Computed values

A 2D sheet of orthorhombic ordered GaSe₀.₅S₀.₅ in Imm2 (1L nanosheet) was studied in rev-vdW-DF2, where its ionisation energy equals 6.20 eV. Hf-site W (3-fold site) in rhombohedral Hf₈CN₄ in R-3m (1-in-32 replacement) was studied in DFT (PBEsol), where its substitution energy E_sub equals 2.04 eV. Within r2SCAN meta-GGA, Se-site As (next to 3 Cu and 1 Mn) in tetragonal Cu₆MnWSe₈ in P-4m2 (1-in-16 replacement) is found to have a net magnetic moment of the simulation cell (spin only) of 5 μB and a maximum local spin moment of 3.542 μB. Within HSE06 hybrid DFT, rhombohedral CaAg₂C₂O₆ in R-3 is found to have a computed largest eigenvalue gap in the neighborhood of the Fermi level of 3.304 eV and a computed E_gap (HOMO-LUMO) of 3.304 eV. A (100) slab of tetragonal CaPdAuGa₂ in P4/nmm (8.4-Å-thick slab) was studied in HISS, where its computed band gap equals 0.00 eV. Within r2SCAN+D3(BJ)-ATM, a (10-10) slab of hexagonal LaPdHg in P-62m (20.0-Å-thick slab) is found to have an electronic DOS in a window of about ±0.2 eV centered on the Fermi energy of 0.728 states/eV per atom. Within DFT (PBEsol), Ga-site Si (site 2 of 2) in tetragonal Ag₁₂Ga₃Sn in P4/mmm (1-in-6 replacement) (remark: doubtful: the k-mesh, or the interpolation on it, may be too coarse) is found to have an electronic DOS in a window of about ±0.4 eV centered on the Fermi energy of 0.336 states/eV per atom. Within DFT (PBEsol), Se-site S in tetragonal stannous selenide (SnSe) in I4/mmm (1-in-18 replacement) is found to have an electronic DOS in a window of about ±0.4 eV centered on the Fermi energy of 0.173 states/eV per atom. Within WC, A15 trimolybdenum silicide in Pm-3n is found to have an electronic DOS in a window of about ±0.4 eV centered on the Fermi energy of 0.486 states/eV per atom. Within OFR2, hexagonal HfTiPd₄Al₂ in P-6m2 is found to have an electronic DOS in a window of about ±0.4 eV centered on the Fermi energy of 0.588 states/eV per atom. Within HSEsol, the (100) surface of AgCu2Al4 in I4mm (4.1 Å film) (remark: doubtful: it includes the strain energy of another functional's geometry) is found to have a surface formation energy of 1.25 J/m². Within DFT (PBEsol), chalcopyrite ZnGeSb2 in I-42d is found to have a density of 5.628 g/cm^3, an avg. NN distance rNN of 2.624 angstrom, an a-axis length of 6.094 angstrom, a unit-cell parameter c of 12.12 angstrom and an average distance d_avg from Sb to the 4 nearest atoms of 2.634 angstrom. A (110) slab of orthorhombic La₃Ni₂Si₃ in Cmcm (7.6-Å-thick slab) was studied in r2SCAN+rVV10, where its computed band gap equals 0.00 eV. Ti-site vanadium in monoclinic Ti₂MnSe₆ in C2/m (1-in-6 replacement) was studied in r2SCAN meta-GGA, where its electronic DOS in a window of about ±0.4 eV centered on the Fermi energy equals 0.286 states/eV per atom, its spin polarisation of the electronic states near the Fermi level equals 49.55 %, its net magnetic moment of the simulation cell (spin only) equals 10.39 μB and its maximum local spin moment equals 3.311 μB. Within DFT (PBEsol), a neutral Sn antisite on the Ge site (site 2 of 6) in trigonal ordered Sn₀.₂₅Ge₀.₇₅ in P3m1 (32-atom supercell, Sn-rich conditions) is found to have a formation enthalpy of 0.19 eV. Within DFT (PBEsol), tetragonal Ti₃AuAl₂ in P4/mmm is found to have a bulk modulus B of 132 GPa.